First-principles data

| crystal | symmetry | method | remark | total magnetic moment per atom [μB/atom] |
|---|---|---|---|---|
| Ti2OsCu2 | I4/mmm | GGA-PBE | - | 0.0 |
| Ta6Co7 | R-3m | GGA-PBE | - | 0.0 |
| BaCuHSe | P4/nmm | r2SCAN+rVV10 | - | 0.0 |
| BaSnSiS4 | P2_1 | r2SCAN+rVV10 | - | 0.0 |
| rock-salt rubidium iodide | Fm-3m | HSEsol | - | 0.0 |
| LiAgCu2Se2 | P4/nmm | GGA-PBEsol | - | 0.0 |
| SbBrO2F6 | P2/c | r2SCAN+D4 | - | 0.0 |
| CsAsS2 | P2_1/c | r2SCAN meta-GGA | - | 0.0 |
| Mo7Mn | Im-3m | r2SCAN meta-GGA | - | 0.3 |
| Fe2OBr4 | C2/m | r2SCAN+U | - | 0.0 |
| rock-salt ytterbium monosulfide | - | r2SCAN meta-GGA | - | 0.0 |
| B2 VRu | - | r2SCAN meta-GGA | - | 0.4 |
| MgIr5Be2B2 | Cmmm | r2SCAN meta-GGA | - | 0.0 |
| FeHfF6 | Immm | r2SCAN+U | - | 0.0 |
| Ru2GaAl3 | C2 | r2SCAN meta-GGA | - | 0.0 |
| Li5BiI2 | P3m1 | r2SCAN+rVV10 | - | 0.0 |
| Hg3Xe | P6_3/mmc | HSE06+D3 | - | 0.0 |
| FeSiS3 | R3c | r2SCAN meta-GGA | - | 0.0 |
| LiCr15O16 | Pmmm | r2SCAN+U | - | 0.1 |
| Cs2FeBr6 | Fm-3m | r2SCAN+rVV10 | - | 0.4 |
| Cs3Al2F9 | R-3m | r2SCAN meta-GGA | - | 0.0 |
| LiSrAs | P-62m | r2SCAN meta-GGA | - | 0.0 |
| wurtzite-derived Zn3MoN4 | - | GGA-PBE | - | 0.0 |
| zircon-type samarium chromate(V) | - | r2SCAN+U | 4f moments left out | 0.2 |
| RbLi3S2 | P-3m1 | r2SCAN+rVV10 | - | 0.0 |
| NaMnB2O5 | C2/c | r2SCAN+U | - | 0.4 |
| ZrCoGaAl4 | I4mm | r2SCAN meta-GGA | - | 0.0 |
| tantalum monoxide | Pm-3m | r2SCAN meta-GGA | - | 0.0 |
| AgBaF6 | C2/m | r2SCAN meta-GGA | - | 0.0 |
| KLiTiF6 | P4/nmm | r2SCAN+U | - | 0.0 |
| Si3O5F2 | Ama2 | r2SCAN meta-GGA | - | 0.0 |
| LiMoF4 | Cmmm | r2SCAN meta-GGA | - | 0.5 |